1. Sm5Sr16K3As2S22 (space group C2/m): r2SCAN+rVV10 (remark: 4f moments left out) magnetization M 0.0 μB/atom
2. Li2RbCs2Te2 (space group I4/mmm): r2SCAN+rVV10 magnetization M 0.0 μB/atom
3. Sn3NiCo (space group Pnnm): DFT (r2SCAN) ΔHf 0.0 eV per atom
4. NbTl3S4 (space group Pnma): r2SCAN+rVV10 compression modulus 20 GPa
5. TcTa2B2 (space group Pmmn): DFT (r2SCAN) ΔHf -0.7 eV per atom
6. Pd2ThSi2 (space group I4/mmm): DFT (r2SCAN) modulus of rigidity 68 GPa, Young's modulus 179 GPa
7. SnMg2P2 (space group P-3m1): r2SCAN+rVV10 average volume per atom 22 Å³/atom
8. LaCuAl3 (space group I4mm): DFT (r2SCAN) compression modulus 86 GPa
9. SnNb8Zr8Sb7 (space group P4mm): DFT (r2SCAN) modulus of rigidity 45 GPa, Young's modulus 120 GPa
10. diindium selenide (In2Se) (space group P6_3/mmc): DFT (r2SCAN) calculated energy band gap 0.0 eV
11. BiLi2AsS4 (space group P2_1): r2SCAN+D4 ρ 4.11 g/cc, formation energy ΔEcp relative to the most competing phases 40 meV per atom
12. MoNb2SiTe6 (space group Pnma): hybrid DFT (HSE06) calculated minimum direct band gap 0.80 eV, calculated fundamental gap including spin–orbit effects 0.77 eV
13. GaSc8Cu16Y7Te32 (space group P1): HSEsol magnetization M 0.0 μB/atom
14. Zn9Ir2Ru (space group I4/mmm), (1112) surface plane: the study of adsorption in HSE06 (starting from r2SCAN's structures) HSE06 adsorption energy of C 2.86 eV, CH3 adsorption energy (HSE06) 0.83 eV, HSE06-calculated ΔE_C* − ΔE_CH3* 2.03 eV
15. Ga36AsN35 (space group P3m1): DFT (r2SCAN) ρ 6.11 g/cc, formation energy ΔEcp relative to the most competing phases 41 meV per atom, cohesive energy (E_coh) 4.39 eV per atom
16. YLaC2As (space group P4/mmm): DFT (r2SCAN) average volume per atom 20 Å³/atom
17. W3Nb2Ta2As2 (space group I4/mmm): DFT (r2SCAN) compression modulus 142 GPa
18. trisodium borate (Na3BO3) (space group R-3c): DFT (r2SCAN) magnetization M 0.0 μB/atom
19. TcSnBi14As8S12 (space group P3m1): DFT (r2SCAN) ρ 7.09 g/cc, formation energy ΔEcp relative to the most competing phases 103 meV per atom, cohesive energy (E_coh) 2.95 eV per atom
20. AuTi4N3 (space group P63/mmc): DFT (r2SCAN) calculated energy band gap 0.0 eV
21. PdAuRe2N4 (space group P-6m2): DFT (r2SCAN) magnetization M 0.0 μB/atom
22. KSrHfTaN4 (space group P2/m): hybrid DFT (HSE06) calculated energy band gap 1.7 eV
23. Sr2PI (space group R-3m), (10-17) surface: DFT (r2SCAN) surface energy per unit area 0.4 J m-2
24. Cu3PbO4 (space group Pm-3n): r2SCAN+U ρ 8.23 g/cc, formation energy ΔEcp relative to the most competing phases 186 meV per atom, total density of states (TDOS) at EF 0.44 per eV per atom